Na2TlPuI6 in R3; r²SCAN+rVV10; E$_{form}$ -1.27 eV/atom
Zr6FeCu in I4/mmm; r2SCAN; E$_{form}$ -0.03 eV/atom
CaAuSi in C2/m; r2SCAN; E$_{form}$ -0.70 eV/atom
Li$_{4}$ZnFeO$_{6}$ in C2; r²SCAN+U; E$_{form}$ -1.71 eV/atom
ScPd$_{5}$B in P4/mmm; r2SCAN; E$_{form}$ -0.55 eV/atom
NiTcO$_{5}$ in C2/c; r²SCAN+U; E$_{form}$ -1.23 eV/atom
Zr$_{3}$VPd$_{12}$ in P4/mmm; r2SCAN; E$_{form}$ -0.70 eV/atom
CrBrF$_{6}$ in P2$_{1}$; r²SCAN+rVV10; E$_{form}$ -2.03 eV/atom
BaScOsO6 in P312; r2SCAN; E$_{form}$ -2.33 eV/atom
Ti$_{6}$TaRh$_{5}$ in Immm; r2SCAN; E$_{form}$ -0.70 eV/atom
Cs2US4 in I4/mmm; r²SCAN+rVV10; E$_{form}$ -1.53 eV/atom
BaAu$_{4}$Zn$_{6}$ in P-6m2; r2SCAN; E$_{form}$ -0.36 eV/atom
Cr2NiPt9 in P4/mmm; r2SCAN; E$_{form}$ -0.25 eV/atom
Y2NiPt3Si4 in P-4m2; r2SCAN; E$_{form}$ -1.09 eV/atom
BaPdH2Cl8 in P-1; r²SCAN+rVV10; E$_{form}$ -1.22 eV/atom
Sc$_{2}$ZrZn in P4/mmm; r2SCAN; E$_{form}$ -0.19 eV/atom
Ti$_{2}$PtGa$_{3}$ in P6$_{3}$/mmc; r2SCAN; E$_{form}$ -0.63 eV/atom
YIn in P4/mmm; r2SCAN; E$_{form}$ -0.61 eV/atom
LaPd6As4 in P-6m2; r2SCAN; E$_{form}$ -0.62 eV/atom
K3PaPu2S6 in C2/m; r²SCAN+rVV10; E$_{form}$ -1.92 eV/atom
SrIr2Zn5 in Immm; r2SCAN; E$_{form}$ -0.28 eV/atom
BaCaFeF$_{7}$ in P2$_{1}$/c; r²SCAN+U; E$_{form}$ -3.60 eV/atom
Mg2PSe in Cmmm; r2SCAN; E$_{form}$ -0.99 eV/atom
Tl2CrCl6 in Fm-3m; r²SCAN+U+rVV10; E$_{form}$ -1.16 eV/atom
YAg$_{3}$Zn$_{2}$ in P6$_{3}$/mmc; r2SCAN; E$_{form}$ -0.20 eV/atom
Ba2YbInSe5 in Cmc21; r²SCAN+rVV10; E$_{form}$ -1.84 eV/atom
PbCd$_{2}$Ni$_{2}$O$_{6}$ in C2/m; r²SCAN+U; E$_{form}$ -1.18 eV/atom
PrPtSi in I4$_{1}$md; r2SCAN; E$_{form}$ -1.22 eV/atom
In$_{2}$AlCrO$_{6}$ in R3; r²SCAN+U; E$_{form}$ -2.36 eV/atom
PaHI2 in P63/mmc; r²SCAN+rVV10; E$_{form}$ -0.96 eV/atom
La$_{2}$MnIr$_{4}$Ge$_{3}$ in P-4m2; r2SCAN; E$_{form}$ -0.83 eV/atom
K2CdI2F2 in I4/mmm; r²SCAN+rVV10; E$_{form}$ -2.05 eV/atom